According to r²SCAN+rVV10, Sn₂PbSi in R3m (same cell size and shape as Sn₂GeSi) has a calculated band-gap energy of 0.00 eV.